compound, space group, case, functional, electron affinity [eV]
HZO, I4_1/a, "(110) slab, 5.4 Å film", DFT-PBEsol, 2.4